DFT results

[r2SCAN] Cs₃MgCl₅ (space group #140): ΔHf = -2.3 eV atom⁻¹
[r2SCAN with independent particles and HSE06's gap, where absorption reaches 1 per μm] BaZnBr₄ (space group #88), gap: HSE06, wavelength: 589, thickness: 500: E(α = 1 μm⁻¹) = 4.88 eV
[r2SCAN] RaPtP (201) (space group #198): WF = 2.8 eV
[r2SCAN] AuTh₂N₂ (space group #139): ΔHf = -1.6 eV atom⁻¹
[r2SCAN] LiBa2Pt2 (space group C2/c): ΔHf = -0.7 eV atom⁻¹
[r2SCAN] LaSmThAl₆ (space group #183), H interstitial defect (remark: 4f moments left out): Eb of one added H atom = 0.60 eV, relaxation volume of one H interstitial = -2.3 Å³, change in total cell magnetisation on addition of one hydrogen atom = 0.00 μB
[r2SCAN+rVV10] LiPO₃ (space group #9): density ρ = 2.11 g/cm^3, crystal binding energy relative to isolated atoms = 5.20 eV atom⁻¹; vs lab value: LiPO3 (phase not stated): density = 2.461 g/cm³
[r2SCAN] W₄TcP₅ (space group #5): mean atomic volume = 14 Å^3/atom